Computed values

harmonic transition-state theory on RPBE//rev-vdW-DF2 run on reaction Si(CH3)3(N(C(CH3)(NCH3))(CH3))* → Me-amd* + Si(CH3)3* on Ir(111), Me-amd: N,N'-dimethylacetamidinate (remark: the reactant is unbound in this method, so this means little) finished: log10 of the forward rate constant in s⁻¹ (200 °C) = 5.2, log10 of the forward rate constant in s⁻¹ (300 °C) = 6.7, log10 of the forward rate constant in s⁻¹ (400 °C) = 7.7
harmonic transition-state theory on optB88-vdW//rev-vdW-DF2 run on CHCO(a) → CHC(a) + O(a) on the Co(0001) facet (remark: the same calculation in rev-vdW-DF2 missed its lab check on barriers) finished: log10 of the forward rate constant in s⁻¹ (200 °C) = -2.3, log10 of the forward rate constant in s⁻¹ (300 °C) = 0.3, log10 of the forward rate constant in s⁻¹ (400 °C) = 2.2, log10 of the backward rate constant in s⁻¹ (300 °C, per site at unit coverages) = -3.3
harmonic transition-state theory on optB88-vdW//rev-vdW-DF2 run on reaction Rh(CH3C(O)CHC(CH2)O)* → Rh* + CH3C(O)CHC(CH2)O* on Si-terminated MnP-type RhSi(011) (axes b < a < c) (remark: the same calculation in rev-vdW-DF2 missed its lab check on barriers) finished: log10 of the forward rate constant in s⁻¹ (200 °C) = 2.0, log10 of the forward rate constant in s⁻¹ (300 °C) = 3.9, log10 of the forward rate constant in s⁻¹ (400 °C) = 5.3, log10 of the backward rate constant in s⁻¹ (300 °C, per site at unit coverages) = 4.0
harmonic transition-state theory on optB88-vdW//rev-vdW-DF2 run on the reaction CH3C(CH)O* → CH3CCH* + O* on Ni/Si-terminated NiSi(111) (remark: the same calculation in rev-vdW-DF2 missed its lab check on barriers) finished: log10 of the forward rate constant in s⁻¹ (200 °C) = 1.4, log10 of the forward rate constant in s⁻¹ (300 °C) = 3.3, log10 of the forward rate constant in s⁻¹ (400 °C) = 4.6, log10 of the backward rate constant in s⁻¹ (300 °C, per site at unit coverages) = -3.4